Simulation summary

KBiS2 in R-3m
functional: r2SCAN+rVV10
maximum eigenvalue of the hole effective-mass tensor: 16.87 m_0
VB1–VB2 splitting at the VBM: 0.93 eV
minimum interband spacing to the next-higher band over near-edge electron states: 1.32 eV
closest approach in energy of the top valence band to the next lower band around the VBM: 0.59 eV
maximum electron or hole effective mass over all directions: 16.87 m_0